First-principles data

crystal, space group, method, mass per unit volume [g cm⁻³], decomposition energy ΔEd (compound minus competing phases) [meV/atom], cohesive energy [eV per atom], observed
C2 F4 O4 S1, #14, r2SCAN+rVV10, 2.32, 191, 4.48, -
orthorhombic BiNbO4, -, DFT (r2SCAN), 7.24, -38, 5.65, BiNbO4 (phase not stated): density = 7.297 g/cm³ (from XRD lattice parameters)